Computed values

Formula & Symmetry & System & Theory & Remark & Result \\
\hline
α-Al2O3 & R-3c & Re on Al's site, net spin 1 μB at charge +3 and 2 μB at charge +2 & HSE06 & such barriers missed their lab check, and real ones can be far lower & non-radiative hole-capture barrier by Marcus theory, starting from charge state +2 0.00 eV \\
low-density a-InGaZnO4 model with ρ = 4.75 g·cm⁻³ & - & H atom (neighbours In at 1.74 Å (which has 4 O); nearest O at 2.63 and 3.11 Å; H at 1.71 Å) at two interstitial H from a split H2 (charge 0; as one H on metal and a hydroxyl; the metals nearest to either H are In at 1.7 Å, Zn at 2.4 Å, Zn at 2.4 Å, In at 2.8 Å and Zn at 3.4 Å) & r2SCAN & such values missed their lab check, which had only other elements; a learned potential made the glass; the structure isn't a minimum in HSE06 & C_Q (e²qQ/h) of ²H 0.059 MHz; quadrupole asymmetry parameter η 0.14 \\